RuZnCd5 (Immm) | r2SCAN meta-GGA | ρ_calc: 8.773 g cm⁻³ | average nearest-neighbor distance: 2.878 Å | a-axis length: 5.750 Å | cell length b: 5.917 Å | c: 8.106 Å | Zn–neighbour distance averaged over the 10 closest atoms: 2.888 Å
Ta2VMo3 (P4/mmm), (101) surface, 6.0 Å film | HSE06 hybrid DFT | calculated band gap: 0.00 eV
cadmium silicon diphosphide chalcopyrite, Sb dopant on a P site, 1 in 16 | DFT-LDA (remark: doubtful: it includes the strain energy of another functional's geometry) | substitutional energy: 0.96 eV
orthorhombic CuGa2Sc (Cmcm) | PET-OMAD-S (machine-learned potential) | bulk modulus B: 96 GPa